Computed values

Pr₂C₃O₉ in I2₁3 by DFT-r2SCAN => number of electrons in occupied 5d states per Pr atom 1.1, occupied Pr 5d band center relative to the valence band maximum -2.99 eV, number of electrons in occupied 2p states per C atom 1.4, occupied C 2p band center relative to the valence band maximum -5.32 eV, number of electrons in occupied 2p states per O atom 4.7, occupied O 2p band center relative to the valence band maximum -2.56 eV
KV2SbO8 in C2/m by DFT-r2SCAN => number of electrons in occupied 3p states per K atom 6.0, occupied K 3p band center relative to the valence band maximum -10.60 eV, number of electrons in occupied 3d states per V atom 2.9, occupied V 3d band center relative to the valence band maximum -2.87 eV, number of electrons in occupied 5s states per Sb atom 0.6, occupied Sb 5s band center relative to the valence band maximum -7.90 eV
Th3P4-type La₃Se₄ by r2SCAN+rVV10 => number of electrons in occupied 5d states per La atom 1.9, number of electrons in occupied 4f states per La atom 0.2, band center ε_4f − EF of occupied La states -2.79 eV, number of electrons in occupied 4p states per Se atom 4.5, band center ε_4p − EF of occupied Se states -4.30 eV
Cu₂Mg₃ in P4/mbm by DFT-r2SCAN => number of electrons in occupied 3d states per Cu atom 9.9, band center ε_3d − EF of occupied Cu states -3.21 eV
Sn₂Y₂Sr₂O in I4/mmm by DFT-r2SCAN => number of electrons in occupied 4d states per Y atom 1.8, band center ε_4d − EF of occupied Y states -2.87 eV, number of electrons in occupied 5s states per Sn atom 1.5, band center ε_5s − EF of occupied Sn states -7.12 eV, number of electrons in occupied 5p states per Sn atom 3.9, band center ε_5p − EF of occupied Sn states -1.59 eV
CrSb2S6 in C2/m by r2SCAN+rVV10 => number of electrons in occupied 3d states per Cr atom 4.7, band center ε_3d − EF of occupied Cr states -2.61 eV, number of electrons in occupied 5s states per Sb atom 1.6, band center ε_5s − EF of occupied Sb states -10.34 eV, number of electrons in occupied 5p states per Sb atom 2.4, number of electrons in occupied 3p states per S atom 4.5
zinc hypophosphite in Pmma by r2SCAN+rVV10 => number of electrons in occupied 3d states per Zn atom 10, occupied Zn 3d band center relative to the valence band maximum -3.62 eV, number of electrons in occupied 1s states per H atom 1.0, occupied H 1s band center relative to the valence band maximum -4.19 eV, number of electrons in occupied 3p states per P atom 1.9, occupied P 3p band center relative to the valence band maximum -5.19 eV
ZrSc₃ in Pmm2 by DFT-r2SCAN => number of electrons in occupied 3d states per Sc atom 1.8, band center ε_3d − EF of occupied Sc states -0.93 eV, number of electrons in occupied 4d states per Zr atom 3.2, band center ε_4d − EF of occupied Zr states -0.99 eV
Au₂PtMg₃Sc₃ in P6̄2m by DFT-r2SCAN => number of electrons in occupied 3d states per Sc atom 1.9, band center ε_3d − EF of occupied Sc states -1.86 eV, number of electrons in occupied 5d states per Pt atom 9.3, band center ε_5d − EF of occupied Pt states -3.72 eV, number of electrons in occupied 5d states per Au atom 9.7, band center ε_5d − EF of occupied Au states -5.30 eV
CsBiSe₂O₈ in R3̄ by DFT-r2SCAN => number of electrons in occupied 4p states per Se atom 1.4, occupied Se 4p band center relative to the valence band maximum -5.42 eV, number of electrons in occupied 2p states per O atom 4.9, occupied O 2p band center relative to the valence band maximum -2.38 eV
ScAlB3 in Cmcm by DFT-r2SCAN => number of electrons in occupied 3d states per Sc atom 1.9, band center ε_3d − EF of occupied Sc states -3.06 eV, number of electrons in occupied 3p states per Al atom 1.7, band center ε_3p − EF of occupied Al states -6.20 eV, number of electrons in occupied 2p states per B atom 2.6, band center ε_2p − EF of occupied B states -4.47 eV
In₆IrBa in P4/mmm by DFT-r2SCAN => number of electrons in occupied 5p states per Ba atom 5.9, band center ε_5p − EF of occupied Ba states -13.97 eV, number of electrons in occupied 5d states per Ir atom 8.2, band center ε_5d − EF of occupied Ir states -2.18 eV, number of electrons in occupied 5s states per In atom 1.1, band center ε_5s − EF of occupied In states -5.73 eV
LiInI₄O₁₂ in P1̄ by r2SCAN+rVV10 => number of electrons in occupied 5s states per In atom 0.5, occupied In 5s band center relative to the valence band maximum -5.61 eV, number of electrons in occupied 5p states per In atom 0.7, occupied In 5p band center relative to the valence band maximum -4.14 eV, number of electrons in occupied 5p states per I atom 2.2, occupied I 5p band center relative to the valence band maximum -5.02 eV
silver tellurate in Fddd by DFT-r2SCAN => number of electrons in occupied 2p states per O atom 5.0, band center ε_2p − EF of occupied O states -3.77 eV
Al₂GaIr₃ in P4/mmm by DFT-r2SCAN => number of electrons in occupied 3p states per Al atom 2.1, band center ε_3p − EF of occupied Al states -5.83 eV
copper thiochromite in Fd3̄m by DFT-r2SCAN => number of electrons in occupied 3d states per Cu atom 9.6, band center ε_3d − EF of occupied Cu states -2.31 eV, number of electrons in occupied 3d states per Cr atom 4.7, band center ε_3d − EF of occupied Cr states -2.28 eV, number of electrons in occupied 3p states per S atom 4.7, band center ε_3p − EF of occupied S states -3.37 eV